[transition-state theory on r2SCAN+rVV10] a-SiO2 slab with 4.1 surface OH per nm², reaction O-H* + Hf(NEtMe)4 → O-Hf(NEtMe)3* + HNEtMe (Hf(NEtMe)4 = tetrakis(ethylmethylamido)hafnium) at a full inhibitor layer of butylphosphonic acid (bound by BuPO3H2 + OH* → PC4H10O3* + H2O; 3.4 per nm²), 1.45 nm² supercell, gas pressure 10 Pa (remark: not checked against measurements; from a constrained structure, not a true saddle; one patch of a glass that a learned potential made; the final products' energy is unknown; the slab has a lower form; with estimated vibrations): base-10 logarithm of the per-site net rate in s⁻¹ at 150 °C, assuming no competing reactions = -60.3, base-10 logarithm of the per-site net rate in s⁻¹ at 250 °C, assuming no competing reactions = -50.3, base-10 logarithm of the per-site net rate in s⁻¹ at 350 °C, assuming no competing reactions = -43.5